{"compound": "vapor-phase conversion of Pt(CH2CHCH2)2 and SiCl(CH3)3 into Pt(CH2CHCH2)Cl and Si(CH2CHCH2)(CH3)3 by exchange of ligands", "method": "ωB97X-D3(BJ)", "singlet TS entropy with respect to the isolated reactants (step 1 of 2, 298 K, 1 bar) [J/(mol K)]": -171.4, "vibrational zero-point term in H(TS) − H(separated reactants) for elementary step 1 of 2 along the singlet route [kJ/mol]": 2.3}
{"compound": "gas-phase silylation Rh(hfac)(CO)2 + SiH2Cl2 → Rh(SiHCl2)(CO)2 + Hhfac", "system": "Hhfac: hexafluoroacetylacetone (enol), hfac: hexafluoroacetylacetonate", "method": "ωB97X-D3(BJ)", "singlet TS entropy with respect to the isolated reactants (step 2 of 2, 298 K, 1 bar) [J/(mol K)]": -162.3, "vibrational zero-point term in H(TS) − H(separated reactants) for elementary step 2 of 2 along the singlet route [kJ/mol]": -4.3}
{"compound": "the gas-phase addition MoOCl3 + BCl3 → Mo(BCl2O)Cl4", "method": "ωB97X-D3(BJ)", "transition-state entropy at 298 K and 1 bar (relative to the separated reactants, doublet path, step 2 of 2) [J/(mol K)]": -188.3, "zero-point contribution to the transition-state enthalpy (relative to the separated reactants, doublet path, step 2 of 2) [kJ/mol]": 2.8}
{"compound": "gas-phase oxygen atom transfer reaction IrH(PF3)3 + N2O → IrH(O)(PF3)3 + N2", "method": "ωB97X-D3(BJ)", "entropy of the transition state of step 2 in the 2-step triplet path relative to the isolated reactants at 298 K and 1 bar [J/(mol K)]": -145.3, "ZPE contribution to the activation enthalpy ΔH‡ relative to separated reactants, triplet path, step 2 of 2 [kJ/mol]": -6.8}
{"compound": "gas-phase ligand exchange PtH(MeCp)(CH3)2 + AlH3 → PtH2(MeCp)(CH3) + AlH2(CH3)", "method": "ωB97X-D3(BJ)", "singlet TS entropy with respect to the isolated reactants (step 2 of 2, 298 K, 1 bar) [J/(mol K)]": -164.7, "vibrational zero-point term in H(TS) − H(separated reactants) for elementary step 2 of 2 along the singlet route [kJ/mol]": 9.2}
{"compound": "vapor-phase conversion of Ta(CH3O)5 and AlCl3 into Ta(CH3O)4Cl and Al(CH3O)Cl2 by exchange of ligands", "method": "ωB97X-D3(BJ)", "singlet TS entropy with respect to the isolated reactants (step 1 of 2, 298 K, 1 bar) [J/(mol K)]": -206.9, "vibrational zero-point term in H(TS) − H(separated reactants) for elementary step 1 of 2 along the singlet route [kJ/mol]": 8.5}
{"compound": "vapor-phase conversion of ZrF4 and BCl3 into ZrClF3 and BCl2F by exchange of ligands", "method": "ωB97X-D3(BJ)", "singlet TS entropy with respect to the isolated reactants (step 1 of 2, 298 K, 1 bar) [J/(mol K)]": -145.2, "vibrational zero-point term in H(TS) − H(separated reactants) for elementary step 1 of 2 along the singlet route [kJ/mol]": 1.1}
{"compound": "vapor-phase conversion of RuHCl3 and BH3 into RuH2Cl2 and BH2Cl by exchange of ligands", "method": "ωB97X-D3(BJ)", "remark": "a ground state's spin is unsure", "entropy of the transition state of step 2 in the 2-step triplet path relative to the isolated reactants at 298 K and 1 bar [J/(mol K)]": -139.2, "ZPE contribution to the activation enthalpy ΔH‡ relative to separated reactants, triplet path, step 2 of 2 [kJ/mol]": 10.5}
{"compound": "vapor-phase conversion of MoI4 and BCl3 into MoClI3 and BCl2I by exchange of ligands", "method": "ωB97X-D3(BJ)", "entropy of the transition state of step 1 in the 2-step triplet path relative to the isolated reactants at 298 K and 1 bar [J/(mol K)]": -163.5, "ZPE contribution to the activation enthalpy ΔH‡ relative to separated reactants, triplet path, step 1 of 2 [kJ/mol]": 0.5}
{"compound": "gas-phase ligand exchange Ni(CH2CHCH2)Cp + Al(C2H5)3 → Ni(C2H5)Cp + Al(CH2CHCH2)(C2H5)2", "method": "ωB97X-D3(BJ)", "remark": "spin-contaminated", "singlet TS entropy with respect to the isolated reactants (step 1 of 2, 298 K, 1 bar) [J/(mol K)]": -199.8, "vibrational zero-point term in H(TS) − H(separated reactants) for elementary step 1 of 2 along the singlet route [kJ/mol]": 2.9}
{"compound": "vapor-phase conversion of Rh(CH2CHCH2)(CO)2 into RhH(CH2CHCH2)(GeH3)(CO)2 via GeH4 oxidative addition", "method": "ωB97X-D3(BJ)", "ΔS‡ (298 K, 1 bar, singlet path, relative to separated reactants) [J/(mol K)]": -150.3, "ΔZPE‡, singlet, vs. separated reactants [kJ/mol]": 5.8}